compound, symmetry, system, theory, remark, result
reaction Hf(NH3)CpCl* → Hf(NH3)(Cp)* + Cl* on Hf/N-terminated HfN(100), -, -, harmonic transition-state theory on RPBE//rev-vdW-DF2, a lower minimum than the products' lies just after the saddle, "log10 of the reverse rate constant in s⁻¹ at 300 °C, per site at unit coverages 8.2"
the reactant complex of the gas-phase abstraction Cu(iPr-amd) + NH2 → Cu(CH3CH(CH2)NC(CH3)NCH(CH3)CH3) + NH3, -, "doublet; iPr-amd: N,N'-diisopropylacetamidinate", PW6B95-D3(BJ)//ωB97X-D3(BJ), not checked against measurements, enthalpy relative to the separated reactants at 298 K -236.0 kJ/mol
"the aqueous cleavage of the Si-Si bond of SiH2-Si on an edge of a ten-atom cage cut from silicon and capped with H, as on a (100) face (a cluster model of silicon) by water (helped by NH3)", -, "3 further explicit waters, etchant at 1 mol/L, direct path with no adduct", r2SCAN-D4/SMD//B3LYP-D4, this method missed its lab check, "ΔG of the reactant complex vs. separated reactants (25 °C) 28.3 kJ/mol; ΔG(TS1) vs. separated reactants (Si-O forms, Si-Si breaks, H transfer, 25 °C) 68.1 kJ/mol; relative free energy of the post-cleavage intermediate carrying a new group on its center (25 °C, sum of isolated reactants set to zero) 53.2 kJ/mol; relative Gibbs energy of TS2 (hydrogen transfer, 25 °C, separated reactants as zero) 51.4 kJ/mol; Gibbs free energy of the product complex relative to the separated reactants at 25 °C -25.7 kJ/mol"
MgO, Fm-3m, "Sc on Mg's site next to a vacancy of O, in its lowest form at each charge", r²SCAN, not checked against measurements, "lowest principal elastic dipole moment at charge +1 and EF = Ev (positive sign: defect expands the lattice) 6.4 eV; second-largest principal value of the elastic dipole tensor Pij at q = +1 with the Fermi level at the valence band edge (positive sign for expansion) 6.4 eV; elastic dipole tensor, max. principal value (q = +1, EF at VBM, > 0 for expansion) 7.1 eV"
an O vacancy with added 2 F near the interface of Si4O5N2 on Si(001), -, 0.6 Å into the amorphous Si4O5N2 from interface 1, r²SCAN, one site in one model; its depth differs with its charge; not checked against measurements, binding energy (positive if bound) relative to 2 separate atoms of interstitial F 4.7 Å into the amorphous Si4O5N2 (Fermi level at the VBM of Si) 4.61 eV; binding energy (positive if bound) relative to 2 separate atoms of interstitial F 4.7 Å into the amorphous Si4O5N2 (Fermi level at mid-gap of Si) 3.85 eV; binding energy (positive if bound) relative to 2 separate atoms of interstitial F 4.7 Å into the amorphous Si4O5N2 (Fermi level at the CBM of Si) 3.09 eV
W on Ga's site with added H near the interface of amorphous Al2O3 on β-Ga2O3(-201), -, 0.3 Å from interface 1 on the β-Ga₂O₃ side, r²SCAN, one site in one model; the passivant doesn't stay bonded at the defect; this method missed its lab check, "bond length O-H (q = +4) 1.010 Å; ν̃_harm(O-H), charge state +4 2829 1/cm; anharmonic ν(O-H), q = +4 2360 1/cm; harmonic O–D stretching frequency, charge state +4 2059 1/cm; anharmonic O-deuterium stretching vibrational frequency in the +4 charge state 1818 1/cm"
SiO₂/Si(001) (model 3), -, Si atom (bonded to 1 H at 1.59 Å and 3 Si at 2.33 to 2.34 Å; bonded to the added H; 8.6 Å into the Si from the other interface) at interstitial H (charge +1; 8.3 Å into the Si from the interface) in a stack, HSE06 ΔSCF, atoms' shifts narrowly missed their lab check; one small model of the interface; the frozen core made Si's shifts 12% too large in test molecules, Si 2p binding energy minus its mean over interior atoms of the silicon without the defect 1.14 eV
hexagonal boron nitride, -, "substitutional beryllium impurity at the boron site, at the measured lattice, charge 0, spin 1/2, about C2v symmetry, nucleus: B with 3 N at 1.41 to 1.47 Å, 3.95 Å from the atom with the most spin, mean of 2 alike", PBEsol on HSE06 geometries, -, isotropic ¹¹B hyperfine coupling constant -4.40 MHz; ¹¹B anisotropic hyperfine constant b (A∥ = a + 2b) -0.68 MHz; e²qQ/h for ¹¹B 3.45 MHz; Voronoi atomic spin population ρ -0.003 electrons
glassy HfF₄, -, "reaction Hf(OCH3)2* + F* + Si(CH3)3(OCH3)(g) → Hf(OCH3)3* + SiF(CH3)3(g) at a top Hf atom (originally bonded to 6 F), 1.39 nm² supercell", HSE06-D3(BJ)//r2SCAN+rVV10, not checked against measurements; one site of one small amorphous model, reaction energy of the ligand's uptake -0.27 eV
zinc-blende ZnSe, F-43m, "Se on Zn's site, charge 0, atom: Se with 3 Se at 2.56 Å, part of the defect", PBEsol ΔSCF on r2SCAN geometries, "such values missed their lab check, which had only other elements", change in selenium 3d binding energy from its perfect-crystal value 0.45 eV
bare β-Si3N4(0001), -, "F atom (bonded to Si of the surface; one of 3 alike) of reacted octafluorocyclobutane (split into C4F5 (on N and Si) and 3 × F (on Si)), coverage 0.67 per nm²", PBEsol ΔSCF on r2SCAN+rVV10 geometries, "its lab check passed, but had no case like this; the surface is metastable, as it has a lower form; other products may be lower", "F 1s core-level binding energy (CLBE, from the surface's pre-adsorption vacuum level, aligned to one measured peak) 691.18 eV"
"H₂O(ads) → OH(ads) + H(ads) on Ru(0001) with 1.3 nm⁻² of preadsorbed 2,4-dimethylpentadienyl", -, "1.59 nm² cell, dmpd: 2,4-dimethylpentadienyl", rev-vdW-DF2, this method missed its lab check on clean surfaces' barriers; any barrier to entering the layer is left out, energy of the activated complex relative to the reactant in the gas phase 0.12 eV
an extra Cl atom in amorphous W64B20N16, -, "in one cell, at the highest saddle of the easiest endless path, with nearby atoms W 2.22, W 2.27, W 2.31, W 2.44, N 2.53, N 2.55, W 2.57 Å away", r²SCAN, a learned potential made the glass, Bader atomic charge q(Cl) -0.87 e; approx. partial volume V_Cl 18.8 Å3; maximum host-atom displacement (W atom) 0.93 Å
dissociation of Al(C₂H₅)₃* into Al(C₂H₅)₂* and C₂H₅* on the Al-terminated RuAl(100) slab precovered by PF₃ at 1.9 per nm², -, supercell area of 1.07 nm², harmonic transition-state theory on optB88-vdW//rev-vdW-DF2, "the same calculation in rev-vdW-DF2 missed its lab check on clean surfaces' barriers; an adsorbed state may be short-lived; no saddle, and the path may rise further; may be too fast, as any rise to the separated fragments isn't counted", log10 of the forward rate constant in s⁻¹ at 200 °C 7.1; log10 of the forward rate constant in s⁻¹ at 300 °C 8.0; log10 of the forward rate constant in s⁻¹ at 400 °C 8.6
reaction Cu(hfac)(cod)(g) + 3 Al(CH3CH(CH2)CH3)3(g) → CuAl2(s) + Al(CH3CH(CH2)CH3)2(hfac)(g) + cod(g) + 7/2 CH3CH(CH3)CH3(g) + 7/2 CH3C(CH2)CH3(g), -, "cod: 1,5-cyclooctadiene, hfac: hexafluoroacetylacetonate", RPBE//rev-vdW-DF2, "this method missed its lab check, putting depositions too far uphill", electronic energy of reaction -3.63 eV; ΔG at 200 °C with each gas at 1 bar -7.34 eV; ΔG at 300 °C with each gas at 1 bar -8.08 eV; ΔG at 400 °C with each gas at 1 bar -8.79 eV
α-cristobalite SiO₂(101) slab bearing 4.9 single silanols (≡Si-OH) per square nanometer of surface, -, "loss peak (mostly the O-H stretch of weakly hydrogen-bonded OH bonded to Si) in the infrared difference spectrum (after less before, reacting groups only, field normal to the surface, 20 cm-1 line width) of the step Zn-O-H* + Hf(NMe2)4 → Zn-O-Hf(NMe2)3* + HNMe2 (earlier: ZnMe2 binds at O-H and loses Me as CH4, then H2O replaces the grafted group's Me with OH, releasing CH4), 1.6 nm² surface cell", r2SCAN+rVV10, not checked against measurements; the product may have lower forms, "IR band strength lost per cell, taken as that of one line with the same peak amplitude 18 km/mol"
"SiF₃-OSiH₃ + NH₄⁺/F⁻ (aqueous Si–O cleavage, SiO₂ cluster model)", -, "3 additional explicit water molecules, 1 M preassociated etchant, associative pathway", r2SCAN-D4/SMD//B3LYP-D4, this method missed its lab check, "free energy of activation ΔG_act (25 °C, max. rise from reactants or any prior minimum) 24.9 kJ/mol; log10 of the Eyring rate constant per bond (s⁻¹) at 25 °C and 1 M preassociated etchant 8.4"
a bilayer of MoSiGeN4 (N-Si-N-Mo-N-Ge-N from the bottom) in AbBcBbA BaAcAaB stacking, -, "sites lettered from the bottom, anions in capitals", optB86b-vdW, not checked against measurements, vertical separation between the closest atomic planes of neighboring layers 2.830 Å; potential step (top vacuum minus bottom vacuum) -1125.9 mV; ω_shear (rigid layers) 22.5 1/cm; rigid-layer breathing mode frequency 31.7 1/cm
monoclinic hafnium(IV) oxide, P2₁/c, "complex formed by a substitutional barium impurity at the hafnium site and copper at an interstitial site, charge +1, spin 1, about C1 symmetry, nucleus: O with 1 O at 2.04 Å and 4 Hf at 2.14 to 2.75 Å, 4.88 Å from the atom with the most spin", r2SCAN on HSE06 geometries, -, nuclear quadrupole coupling constant of ¹⁷O -6.68 MHz; Voronoi atomic spin population ρ 0.493 electrons
P diffusion along the bcc Mo Σ3[11̄0](111) STGB, -, -, RPBE, the same calculation in r2SCAN missed its lab check, "excess energy of P on a substitutional site over the most favorable P configuration there 0.03 eV; relative energy of the P interstitial or interstitialcy, referenced to the most stable P state there 0.00 eV"
α-gallium mononitride, -, "complex formed by a substitutional boron impurity at the gallium site and fluorine at an interstitial site, charge -1, C3v symmetry, local vibrational mode: the 4th highest of 7, mostly of atoms other than the defect's F and B", r²SCAN, may lie within the host's longitudinal optical band, fraction of the mode's kinetic energy on a nearby N atom (3rd largest contribution among 3 such atoms) 0.06; KE(defect F)/KE(mode) 0.04
a Ge dangling bond (backed by three O) with Al in place of the Ge near the interface of GeO2 on Ge(001), -, 3.6 Å into the amorphous GeO2 from interface 2, HSE06, one site in one model, "spin-only total magnetic moment of the supercell, charge state 0 0.00 Bohr magnetons; minimum bond length at the Al atom (Al–O bond), charge state 0 1.694 Å; atomic charge of Al in the intrinsic atomic orbital basis, charge state 0 1.38 e"
a-InGaO (In:Ga = 1:1), -, "Ga atom (bonded to 4 O; 2.63 Å from the defect) at an O vacancy with one H 3.2 Å away (charge -1; as H on metal; the missing O was bonded to 1 In and 2 Ga; the metals nearest to the vacant site are In at 1.7 Å, Ga at 1.7 Å, Ga at 2.2 Å, Ga at 2.6 Å and Ga at 3.5 Å)", LAK on r2SCAN geometries, "such values missed their lab check; a learned potential made the glass; metals trap two of the electrons, and in HSE06 such forms are almost never as stable as charge +1; includes a lasting rearrangement of the glass", ⁷¹Ga quadrupolar coupling constant C_Q -15.1 MHz
HfAl₂O₅ glass, -, "reaction Hf-O + HCl → Hf-Cl + H-O of one molecule with one Hf-O bond, for one 2.3 Å bond chosen for a low-energy transition state, attacked Hf bonded to 7 O, leaving O bonded to 2 Al and 1 Hf at 99° and 128° to that bond", r2SCAN on r2SCAN+rVV10 geometries, the same calculation in r2SCAN+rVV10 missed its lab check on reaction energies; a learned potential made the glass; other bonds change too; the search is unsure in glasses with a metal; the molecule falls apart with no barrier; the attacked bond doesn't fully break; includes a lasting rearrangement of the glass, reaction energy relative to the gas-phase molecule and the pristine glass (negative = exothermic) 0.00 eV